Calculated properties

ordered Hf₀.₅Zr₀.₅O₂ [#7], W on the Hf site paired with Sr on the Hf site, polar orthorhombic phase, Hf and Zr in alternate (001) planes, charge -2, spin 1, about C1 symmetry, nucleus: W with 7 O at 2.00 to 2.20 Å, part of the defect and with the most spin / HSE06 / net spin on the atom (in its Voronoi cell): 1.507 electrons / net s spin on the atom (in its PAW sphere): 0.069 electrons / net p spin on the atom (in its PAW sphere): 0.005 electrons / net d spin on the atom (in its PAW sphere): 1.441 electrons / net f spin on the atom (in its PAW sphere): 0.001 electrons
pristine Cu(111), F atom (bonded to P; one of 3 alike) of intact adsorbed PF3, coverage 1.14 per nm² / PBEsol ΔSCF on r2SCAN+rVV10 geometries (remark: not checked against measurements) / core-level F 1s binding-energy shift (relative to F bonded to P in gaseous PF3, after adding the adsorbate-free surface's work function): -2.14 eV
O vacancy in a stack of amorphous Al₂O₃ sandwiched between TiN(001) electrodes, 3.5 Å from the electrode's outer plane at interface 2, in the amorphous Al2O3, at a site bonded to 3 Al, 8.6×10¹³ per cm² / LAK (remark: one site in one model; not checked against measurements) / scavenging energy to move this site's O into the electrode (negative if favourable) (on an inner site of the electrode's N, which is pushed towards the interface or into it): 5.95 eV
gaseous Fe(CO)4(N2), name: tetracarbonyl(dinitrogen)iron / ωB97M-V//ωB97X-D3(BJ) (remark: not checked against measurements) / anion vertical detachment energy (the anion is in loosely held pieces): 2.65 eV
hydroxylated w-ZnO(0001) with a bridging OH coverage of 5.6 nm⁻², I atom (bonded to Si) of intact adsorbed SiH2I2, coverage 0.92 per nm² / r2SCAN ΔSCF on r2SCAN+rVV10 geometries (remark: its lab check passed, but had no case like this; the slab has an unscreened polarization field; the slab's own field lowers the top's lines by roughly 0.2 eV against the substrate's; at best metastable, as a reacted form is lower; a bond of the surface opens) / core-level I 3d5/2 binding energy (from the vacuum level of the adsorbate-free surface, calibrated to one measured line): 623.31 eV
amorphous MgSiO3, one H2O molecule, at one cell's bottleneck, centred 1.51 Å from the nearest atom of the undisturbed glass, closest contact H to O 1.69 Å, at the transition state / r2SCAN+rVV10 (remark: a learned potential made the glass; for the intact gas, which may also react with the glass; the gas reacts beyond the saddle; one of the path's saddles is unconfirmed, so the barrier may be too low; a lower path may be missing; the top is approximate, as no saddle converged) / harmonic wavenumber of the guest with the glass held still (highest mode): 3430 cm-1 / harmonic wavenumber of the guest with the glass held still (2nd highest mode): 3120 cm-1 / harmonic wavenumber of the guest with the glass held still (3rd highest mode): 1600 cm-1 / harmonic wavenumber of the guest with the glass held still (4th highest mode): 1170 cm-1 / harmonic wavenumber of the guest with the glass held still (5th highest mode): 960 cm-1 / harmonic wavenumber of the guest with the glass held still (6th highest mode): 520 cm-1
cubic Ir [#225], C-F pair, with C interstitial and F substituting off-center for Ir,, 108-site supercell, 1.33 Å apart, sharing 3 host neighbours, C beside 3 Ir, F beside 12 Ir / RPBE on rescaled r2SCAN geometries (remark: not checked against measurements; may include binding to the vacancy beside F; the interaction reaches far, so further shells and periodic images may matter) / binding energy (positive if they attract): 1.032 eV
C-type Sc₂O₃, Mg on the Sc site paired with Mg on the Sc site, in its lowest form at each charge / HSE06 (remark: the pair may not be bound; not checked against measurements) / lowest principal value of the elastic dipole (positive if it expands the crystal) (charge -2, Fermi level at the valence band top): -1.2 eV / middle principal value of the elastic dipole (positive if it expands the crystal) (charge -2, Fermi level at the valence band top): -0.5 eV / highest principal value of the elastic dipole (positive if it expands the crystal) (charge -2, Fermi level at the valence band top): 0.3 eV